Computed values

homogeneous gas reaction VOCl3 + BH3 → VH(BH2O)Cl3 (addition route) by PW6B95-D3(BJ) on a saddle from the learned potential OrbMol-v2 (remark: not checked against measurements; DFT didn't confirm this saddle) -> transition-state electronic energy relative to the separated reactants (singlet path, step 1 of 2) -26.9 kJ/mol
reaction Ni(CH2CCH2)(Cp)* → Ni(Cp)* + CH2CCH2* on Si-terminated NiSi2(111) by rev-vdW-DF2 (remark: the barrier may be far too high, as the path may not begin at the reactant's lowest pose) -> Ni-C distance in the transition state (breaking bond) 2.22 Å, magnitude of the transition state's imaginary frequency (rigid slab) 12 cm-1, net Bader charge on the adsorbate in the transition state -1.75 e, zero-point correction to the forward barrier -0.07 eV
single Rh adatom at a B-type step on Rh(111) with 50% Ti in the edge row, at every other site by r2SCAN+rVV10 (remark: this method missed its lab check on metal adatoms; the adatom is metastable, as it's lower once it enters or rearranges the surface; the slab's magnetism may be an artefact; the added element's arrangement is assumed) -> adsorption energy at the step's foot, from the free atom (negative if bound) -5.297 eV
non-crystalline InGaZnO4 formed by cooling at 3 kelvin per picosecond, O atom (bonded to 2 In and 1 Zn; 3.90 Å from the defect) at an O vacancy holding one H (charge -1; as H on metal; the missing O was bonded to 2 In and 1 Ga; nearest metals Ga at 1.7 Å, In at 1.8 Å, In at 2.2 Å, Ga at 3.3 Å and Zn at 3.5 Å) by DFT-r2SCAN (remark: such values missed their lab check; a learned potential made the glass; it may ionize in a larger cell; metals trap two of the electrons, and in HSE06 such forms are almost never as stable as charge +1) -> quadrupole coupling C_Q of ¹⁷O 5.19 MHz, field-gradient asymmetry η 0.26